Compound & Case & Theory & Remark & Result \\
\hline
Si-H bond cleavage in SiH(SiH3)2-H (Si cluster model) by aqueous HF & 6 extra explicit H2O, [etchant] = 1 M, associative pathway & r²SCAN-D4/SMD//B3LYP-D4 & this method missed its lab check & Gibbs free energy of activation ΔG‡ at 25 °C for the greatest climb from the reactants or any previously reached minimum 77.0 kJ/mol; log10 of the Eyring rate constant per bond (s⁻¹) at 25 °C and 1 M etchant -0.7 \\
Si–N bond cleavage by aqueous HF2⁻ in the silicon nitride cluster model SiF3-N(SiH3)2 & no further explicit waters, etchant at 1 mol/L, associative path & DLPNO-CCSD(T)/CBS//B3LYP-D4 plus ωB97M-V/SMD solvation & this method missed its lab check; with so few waters the barrier may be far off; ωB97M-V's Si-N barriers are far below those from measured etch rates & Gibbs free energy of activation ΔG‡ at 25 °C for the greatest climb from the reactants or any previously reached minimum 60.1 kJ/mol; log10 of the Eyring rate constant per bond (s⁻¹) at 25 °C and 1 M etchant 2.3 \\
aqueous cleavage of the Si-O bond of Si(OH)3-OPO(OH)2 (a cluster model of phosphosilicate glass) by HF with HCl & 1 M pre-complexed etchant, +3 explicit H2O, associative route, alternative to the lowest route found & r²SCAN-D4/SMD//B3LYP-D4 & this method missed its lab check & Gibbs free energy of activation ΔG‡ at 25 °C for the greatest climb from the reactants or any previously reached minimum 45.8 kJ/mol \\
breaking of the silicon-silicon bond in Si(OH)3-SiH2F (a molecular model of silicon) by the HF2⁻ ion in water & 3 extra explicit H2O, [etchant] = 1 M, associative pathway & DLPNO-CCSD(T)/CBS//B3LYP-D4 plus ωB97M-V/SMD solvation & this method missed its lab check & Gibbs free energy of activation ΔG‡ at 25 °C for the greatest climb from the reactants or any previously reached minimum 66.2 kJ/mol; log10 of the Eyring rate constant per bond (s⁻¹) at 25 °C and 1 M etchant 1.2 \\
Si–Si bond oxidation by H2O2 in the presence of HCl in water (SiHF2-SiH3 cluster model of Si) & 3 additional explicit waters, 1 M preassociated etchant, alternative (not the lowest) path, one-step oxidation & LC-ωPBE-D3(BJ)/SMD//B3LYP-D4 & this method missed its lab check & Gibbs free energy of activation ΔG‡ at 25 °C for the greatest climb from the reactants or any previously reached minimum 97.1 kJ/mol \\
Si-H bond oxidation by H2O2 in aqueous solution (Si cluster model SiH(SiH3)2-H) & reactants plus 6 explicit H2O, etchant conc. 1 M, multistep oxidative route & ωB97M-V/C-PCM//B3LYP-D4 & this method missed its lab check & Gibbs free energy of activation ΔG‡ at 25 °C for the greatest climb from the reactants or any previously reached minimum 151.1 kJ/mol; log10 of the Eyring rate constant per bond (s⁻¹) at 25 °C and 1 M etchant -13.7 \\
oxidation of the In–P bond in the InP cluster model In(OH)2(H2O)-PH2 by H2O2 in aqueous solution & 1 further explicit water, etchant at 1 mol/L, an alternative to the lowest path found, multistep oxidation & DLPNO-CCSD(T)/CBS//B3LYP-D4 plus ωB97M-V/SMD solvation & this method missed its lab check; the metal has fewer neighbors than in many solids, so may react far more easily than its film; the metal may hold too few waters; ωB97M-V's barriers on metals are below measured ones & Gibbs free energy of activation ΔG‡ at 25 °C for the greatest climb from the reactants or any previously reached minimum 112.0 kJ/mol \\
the aqueous cleavage of the In-P bond of In(OH)2(H2O)-PH2 (a cluster model of InP) by HBr & 3 further explicit waters, etchant at 1 mol/L, its parts already together, a path on which the metal first binds the new group & r²SCAN-D4/SMD//B3LYP-D4 & this method missed its lab check; the metal has fewer neighbors than in many solids, so may react far more easily than its film; the metal may hold too few waters; ωB97M-V's barriers on metals are below measured ones & Gibbs free energy of activation ΔG‡ at 25 °C for the greatest climb from the reactants or any previously reached minimum 76.7 kJ/mol; per-bond log10 TST rate (rate in s⁻¹) for 1 M preassociated etchant at T = 25 °C -0.6 \\
oxidation of the Ge–Si bond in the SiGe cluster model GeH(OH)2-SiH3 by H2SO5 in aqueous solution & 3 explicit H2O added, c(etchant) = 1 mol/L, etchant parts already associated, alternative path other than the lowest, multistep oxidation & r²SCAN-D4/SMD//B3LYP-D4 & this method missed its lab check; ωB97M-V's barriers for Ge and SiGe are far above those from measured etch rates & Gibbs free energy of activation ΔG‡ at 25 °C for the greatest climb from the reactants or any previously reached minimum 71.5 kJ/mol \\
cleavage of the In–N bond by aqueous HF2⁻ in the InCl2(H2O)-NHIn(OH)2(H2O) cluster model of InN & 3 additional explicit water molecules, 1 M etchant, pathway in which the metal first binds the incoming group & ωB97M-V/SMD//B3LYP-D4 & this method missed its lab check; the metal has fewer neighbors than in many solids, so may react far more easily than its film; the metal may hold too few waters; ωB97M-V's barriers on metals are below measured ones; forms with a further bridge, which can be much lower, were left out & largest free energy barrier at 25 °C measured from the reactants or any preceding on- or off-pathway minimum 69.3 kJ/mol; log10 of the Eyring rate constant per bond (s⁻¹) at 25 °C and 1 M etchant 0.7 \\
cleavage of the Si–O bond by aqueous HF2⁻ in the SiF3-OSiH3 cluster model of SiO2 & 2 extra explicit H2O, [etchant] = 1 M, associative pathway & r²SCAN-D4/SMD//B3LYP-D4 & this method missed its lab check; rough, as its top isn't a saddle & Gibbs free energy of activation ΔG‡ at 25 °C for the greatest climb from the reactants or any previously reached minimum 23.7 kJ/mol; log10 of the Eyring rate constant per bond (s⁻¹) at 25 °C and 1 M etchant 8.6 \\
silicon cluster Si(SiH3)F2-H: Si-H cleavage by acid hydrolysis with aqueous H3O⁺ & 3 extra explicit H2O, [etchant] = 1 M, associative pathway & r²SCAN-D4/SMD//B3LYP-D4 & this method missed its lab check; probably too high, as the hydronium must stay beside the bond & Gibbs free energy of activation ΔG‡ at 25 °C for the greatest climb from the reactants or any previously reached minimum 77.8 kJ/mol; log10 of the Eyring rate constant per bond (s⁻¹) at 25 °C and 1 M etchant -0.8 \\